Crystal & Symmetry & Case & Theory & Remark & net spin magnetization summed over all In sites [electrons] & net spin magnetization summed over all O sites [electrons] & net spin magnetization summed over all Zr sites [electrons] \\
\hline
bixbyite In$_{2}$O$_{3}$ & Ia$\bar{3}$ & pair made of a Zr-on-In substitution and a native O interstitial, S = 1/2 center of charge 0 and roughly C1 symmetry, on the In site coordinated by 6 O at 2.19 Å on average & r²SCAN on HSE06 geometries & this charge is never the stable one & -0.01 & 1.03 & -0.02 \\